Calculated properties

Q: What does GGA-PBEsol give for an arsenic atom occupying a selenium lattice site in B3 MgSe (1 in every 16 substituted)?
A: The calculated maximum gap around the Fermi energy is 1.950 eV and the calculated HOMO-LUMO gap is 0.000 eV.
Experiment gives undoped MgSe (zinc blende, F-43m) a band gap of 4.05 eV (300 K).

Q: What does TPSS give for GeSb2Se2Te2 (R3m)?
A: The calculated E_gap is 0.43 eV.

Q: What does WC give for the (100) surface of In2AlSb3 (I-4m2) (9.1 Å film) (remark: doubtful: it includes the strain energy of another functional's geometry)?
A: The surface energy σ is 0.52 J m⁻².

Q: What does PBE0@PBE give for monoclinic cadmium tin oxide (CdSn2O3) (C2/m, No. 12)?
A: The calculated min. direct gap is 3.075 eV.

Task: estimate the RPBE result for a (11-20) film of Pt-Cu compound PtCu (t_film ≈ 10 Å, surface ∥ parent {110}_cubic, outermost Cu → Co).
Answer: electronic DOS in a window of about ±0.2 eV centered on the Fermi energy 0.761 states/eV per atom, DOS spin polarization near EF -43.46 % and maximum local spin moment 2.098 μ_B

Task: estimate the r²SCAN result for the (110) surface of tetragonal strontium nitride (SrN2) (I4/mmm, No. 139) (thickness t = 13.6 Å).
Answer: electronic DOS in a window of about ±0.2 eV centered on the Fermi energy 0.561 states/eV per atom

Q: What does MS2 give for the (001) surface of lithium fluoride (LiF) (thickness t = 5.9 Å)?
A: The CBM depth below vacuum is 0.59 eV.
In the lab, LiF (Fm-3m) shows an electron affinity of 1 eV (nanostructure, 15 nm nanocrystalline film on Si(001), not epitaxial, (e).

Task: estimate the r²SCAN result for a neutral Bi vacancy in demicheleite-(I) (BiSI) (Pnma) (24-atom cell, from the pure elements).
Answer: defect formation enthalpy ΔHf 3.15 eV

Task: estimate the r²SCAN result for a neutral carbon vacancy (site 3 of 4) in monoclinic TaSi3C4 (Cm, No. 8) (24-atom supercell).
Answer: mean radial displacement of the defect's first coordination shell (positive outward) 0.175 angstrom and greatest distance moved by any host atom 1.534 angstrom

Q: What does GGA-PBEsol give for the (100) surface of MnP-type WP (Pnma, No. 62) (thickness t = 5.7 Å) (remark: doubtful: it includes the strain energy of another functional's geometry)?
A: The surface energy σ is 2.48 J m⁻².

Task: estimate the GGA-PBE result for an arsenic atom occupying a nitrogen lattice site (site 1 of 2) in hexagonal titanium aluminum nitride (Ti4AlN3) (P63/mmc, No. 194) (4.17% As substitution).
Answer: lattice parameter a 3.024 angstrom, cell parameter along the c axis 23.54 angstrom, mean distance between the dopant and its 6 nearest neighbours 2.318 angstrom and change in average atomic volume 2.342 %

Task: estimate the GGA-PBE result for the (100) surface of tetragonal BaTeS2 (P-421m, No. 113) (thickness t = 3.6 Å).
Answer: CBM depth below vacuum 3.25 eV

Q: What does GGA-PBEsol give for a sheet of WSeTe?
A: The lattice parameter a is 3.381 angstrom and the vertical distance between the top and bottom atoms is 3.488 angstrom.

Q: What does vdW-DF-cx give for a silver atom occupying a ruthenium lattice site in marcasite-type RuSb2 (1 in every 8 substituted) (remark: doubtful: it includes the strain energy of another functional's geometry)?
A: The ΔE_sub is 1.34 eV.

Task: estimate the GGA-PBE result for a sodium atom occupying a zirconium lattice site in rhombohedral zirconium tantalum carbide (ZrTa4C5) (R-3m, No. 166) (1 in every 4 substituted).
Answer: electronic DOS in a window of about ±0.4 eV centered on the Fermi energy 0.284 states/eV per atom

Q: What does r²SCAN give for the (11-20) surface of hexagonal Pr-Hg compound PrHg2 (P6/mmm, No. 191) (thickness t = 5.1 Å) (remark: not the ground state)?
A: The net magnetic moment μ is 1.30 μB/atom.